Crystal; Space group; Functional; Unit cell dimension a [Å]; Lattice parameter c [Å]; Volumetric mass density [g cm⁻³]; Mean NN distance [Å]
Ti2WAl; P4/mmm, #123; r²SCAN; 3.253; 6.097; 7.891; 2.739